B5N3P2 (Imm2); r²SCAN; onset of strong absorption (10 per μm) 3.966 eV; reflectance at 589 nm 21.99 %; refractive index at 589 nm 2.766; extinction coefficient at 589 nm 0.006; refractive index at 193 nm 3.300; extinction coefficient at 193 nm 1.188
NbW4Mo (C2/m), -3% uniaxial strain along [010]; HSE; theoretical band gap 0.00 eV